Formula	System	Theory	Remark	Relative energy of the final state (zero: separated neutral site and H2 gas molecule) [eV]
vacant O site near the boundary between non-crystalline Al2O3 and non-crystalline InGa3Zn2O8	1.9 Å into the amorphous Al2O3 from interface 2, total charge 0, reaction: the O vacancy + H2 → 2 H on its cations	r2SCAN meta-GGA	one path at one site in one model; not checked against measurements	-0.17